Computed values

We ran PBEsol ΔSCF on r²SCAN+rVV10 geometries on a surface W atom (bonded to 10 W, and to 2 Si of the adsorbate; 0.1 Å above the adsorbate-free surface's top heavy atom) beside intact adsorbed Si2H6 on bare W(110) (coverage 0.88 per nm²) (remark: its lab check passed, but had no case like this; partly dissociated, with a bond stretched by over 18%; at best metastable, as a reacted form is lower) and found that its core-level W 4f7/2 binding energy (from the Fermi level, calibrated to one measured line) is 31.14 eV and its core-level W 4f7/2 binding-energy shift (relative to the substrate's own line) is -0.26 eV.